First-principles data

Formula; Space group; Theory; C 2p PDOS per atom integrated over occupied states; Occupied C 2p band center relative to the valence band maximum [eV]; O 2p PDOS per atom integrated over occupied states; Occupied O 2p band center relative to the valence band maximum [eV]
C16H14N2O4Zn; P-1; r²SCAN+rVV10; 2.7; -4.92; 4.8; -2.85